Simulation summary

Crystal, Symmetry, Functional, Remark, Formation energy [eV atom⁻¹]
Ni4GeSi, P4/mmm, AM05, -, -0.32
AlPdTi, "P-62m, #189", MACE-MPA-0 (machine-learned potential), -, -0.65
Cu2Mg3O6Zn, "Pm, #6", rVV10, -, -1.85
LuBr2Cl, P1, rVV10, -, -2.21
CdI6Pb2, "C2/m, #12", rVV10, -, -0.95
AgCl3Mg, "R-3, #148", PBEsol, -, -1.31
AsCd2P3Si2, "C2, #5", LDA, -, -0.18
Ca6ZrS8, Fm-3m, LDA, -, -2.22
Ta2NbSi, Ama2, AM05, doubtful: it includes the strain energy of another functional's geometry, -0.37
CrNi10V, "C2/m, #12", N12, -, -0.08
C4CrSi2Ti, "P3m1, #156", r2SCAN, -, -0.10
Ag3Au2, "R-3m, #166", PET-MAD-S 1.6 (machine-learned potential), -, -0.04